Simulation summary

WC-type niobium(III) nitride
functional: DFT (LDA)
average DOS within approximately ±0.2 eV of the Fermi level: 0.123 states/eV per atom